Within r2SCAN on r2SCAN+rVV10 geometries, the reaction Si-O + H2 → Si-H + H-O of one molecule with one Si-O bond in amorphous-phase SiO<sub>2</sub> (for one 1.64 Å Si–O bond selected for low product energy, attacked Si coordinated by 4 O, leaving O by 2 Si, Si–O–Si angle 157°) (remark: barely checked against measurements; a learned potential made the glass; probably about 0.2 eV too low, to judge by coupled cluster on molecules) is found to have an E<sub>TS</sub> (vs. free gas + empty glass) of 2.41 eV and an activation energy relative to the molecule's lowest-energy state next to the bond of 2.21 eV.